We ran r²SCAN on Pd₃CrSr₂As₄ (space group P4̄m2, no. 115) and found that its elastic constant (C11) is 122 GPa, its elastic constant (C12) is 56.1 GPa, its elastic constant (C13) is 77.0 GPa, its elastic constant (C33) is 126 GPa, its elastic constant (C44) is 36.5 GPa and its elastic constant (C66) is 20.0 GPa.
When Ca₄GeSi (space group R3̄m, no. 166) is calculated with r²SCAN, the elastic constant (C11) is 72.9 GPa, the elastic constant (C12) is 18.9 GPa, the elastic constant (C13) is 23.9 GPa, the elastic constant (C33) is 67.7 GPa, the elastic constant (C44) is 32.0 GPa and the elastic constant (C14) is 7.1 GPa.
When C10H12Nd2O14 (space group P-1) is calculated with r2SCAN+rVV10, the elastic constant (C45) is -1.1 GPa, the elastic constant (C46) is 0.5 GPa and the elastic constant (C56) is 2.6 GPa.
When MnMoHf (space group Imma, no. 74) is calculated with r²SCAN, the elastic constant (C44) is 54.6 GPa, the elastic constant (C55) is 74.1 GPa and the elastic constant (C66) is 66.9 GPa.
We ran r2SCAN+rVV10 on SnSe₅ (space group C2/m, no. 12) and found that its elastic constant (C44) is 34.1 GPa, its elastic constant (C55) is 11.3 GPa, its elastic constant (C66) is 9.5 GPa, its elastic constant (C15) is 0.4 GPa, its elastic constant (C25) is -0.5 GPa and its elastic constant (C35) is -14.3 GPa.
When Bi3O2(PO4)2 (space group P-1) is calculated with r²SCAN, the elastic constant (C24) is -1.8 GPa, the elastic constant (C25) is -1.6 GPa, the elastic constant (C26) is 7.6 GPa, the elastic constant (C34) is -1.8 GPa, the elastic constant (C35) is -15.8 GPa and the elastic constant (C36) is 1.6 GPa.
We ran r2SCAN+U on CrK₃O₄ (space group Fmm2, no. 42) and found that its elastic constant (C11) is 55.2 GPa, its elastic constant (C12) is 34.3 GPa, its elastic constant (C13) is 19.4 GPa, its elastic constant (C22) is 84.4 GPa, its elastic constant (C23) is 19.0 GPa and its elastic constant (C33) is 48.7 GPa.
When C₃H₃NO₂S₂ (space group P2₁/c, no. 14) is calculated with r2SCAN+rVV10, the elastic constant (C46) is -3.0 GPa.
When C₅H₉LiO₂ (space group P2₁/c, no. 14) is calculated with r2SCAN+rVV10, the elastic constant (C44) is 7.7 GPa, the elastic constant (C55) is 5.7 GPa, the elastic constant (C66) is 7.0 GPa, the elastic constant (C15) is -4.0 GPa, the elastic constant (C25) is -0.3 GPa and the elastic constant (C35) is 0.0 GPa.
We ran r²SCAN on Nb2VSe4 (space group C2/m) and found that its elastic constant (C44) is 59.2 GPa, its elastic constant (C55) is 55.4 GPa, its elastic constant (C66) is 47.3 GPa, its elastic constant (C15) is -8.0 GPa, its elastic constant (C25) is 9.7 GPa and its elastic constant (C35) is 10.1 GPa.
We ran r²SCAN on PdCoY₂Ge₄ (space group Amm2, no. 38) and found that its elastic constant (C44) is 44.3 GPa, its elastic constant (C55) is 44.3 GPa and its elastic constant (C66) is 34.8 GPa.
We ran r²SCAN on CsCl-type RhYb and found that its elastic constant (C11) is 167 GPa, its elastic constant (C12) is 79.6 GPa and its elastic constant (C44) is 40.5 GPa.
We ran r²SCAN on Ca2MgAsN (space group P4/mmm) and found that its elastic constant (C11) is 159 GPa, its elastic constant (C12) is 18.1 GPa, its elastic constant (C13) is 35.8 GPa, its elastic constant (C33) is 167 GPa, its elastic constant (C44) is 67.4 GPa and its elastic constant (C66) is 47.7 GPa.
We ran r2SCAN+U on La3MgTi4O12 (space group P1) and found that its elastic constant (C45) is -4.7 GPa, its elastic constant (C46) is 0.9 GPa and its elastic constant (C56) is -3.7 GPa.
We ran r²SCAN on CoCuTe₄ (space group C2/m, no. 12) and found that its elastic constant (C46) is -4.2 GPa.
When Pd4Zn3Al2 (space group C2/m) is calculated with r²SCAN, the elastic constant (C44) is 60.7 GPa, the elastic constant (C55) is 48.1 GPa, the elastic constant (C66) is 84.3 GPa, the elastic constant (C15) is 29.6 GPa, the elastic constant (C25) is -19.0 GPa and the elastic constant (C35) is -13.6 GPa.
When AsI₃ (space group R3̄, no. 148) is calculated with r2SCAN+rVV10, the elastic constant (C15) is -2.8 GPa.
When GaRh₂LaAs (space group P4/nmm, no. 129) is calculated with r²SCAN, the elastic constant (C11) is 179 GPa, the elastic constant (C12) is 109 GPa, the elastic constant (C13) is 119 GPa, the elastic constant (C33) is 193 GPa, the elastic constant (C44) is 55.5 GPa and the elastic constant (C66) is 33.6 GPa.
When AgInS₂O₈ (space group R3̄, no. 148) is calculated with r²SCAN, the elastic constant (C11) is 95.4 GPa, the elastic constant (C12) is 42.9 GPa, the elastic constant (C13) is 30.4 GPa, the elastic constant (C33) is 44.0 GPa, the elastic constant (C44) is 29.1 GPa and the elastic constant (C14) is 2.2 GPa.
We ran r2SCAN+rVV10 on CuCa₂Sb₂ (space group Cmc2₁, no. 36) and found that its elastic constant (C11) is 103 GPa, its elastic constant (C12) is 42.5 GPa, its elastic constant (C13) is 35.6 GPa, its elastic constant (C22) is 75.8 GPa, its elastic constant (C23) is 32.0 GPa and its elastic constant (C33) is 32.2 GPa.
When Zn₂Cu₄Ni₃ (space group C2/m, no. 12) is calculated with r²SCAN, the elastic constant (C44) is 97.3 GPa, the elastic constant (C55) is 53.2 GPa, the elastic constant (C66) is 93.6 GPa, the elastic constant (C15) is 35.9 GPa, the elastic constant (C25) is -1.9 GPa and the elastic constant (C35) is -33.1 GPa.
We ran r2SCAN+rVV10 on C₁₂H₂₄N₂O₆S₂V (space group P1, no. 1) and found that its elastic constant (C45) is 0.3 GPa, its elastic constant (C46) is 1.8 GPa and its elastic constant (C56) is 1.3 GPa.
When Ni₆Pr₃Si₂ (space group Im3̄m, no. 229) is calculated with r²SCAN, the elastic constant (C11) is 170 GPa, the elastic constant (C12) is 81.6 GPa and the elastic constant (C44) is 68.1 GPa.
We ran r²SCAN on BeNa₂SiO₄ (space group P2₁/c, no. 14) and found that its elastic constant (C11) is 185 GPa, its elastic constant (C12) is 70.7 GPa, its elastic constant (C13) is 71.4 GPa, its elastic constant (C22) is 149 GPa, its elastic constant (C23) is 38.9 GPa and its elastic constant (C33) is 165 GPa.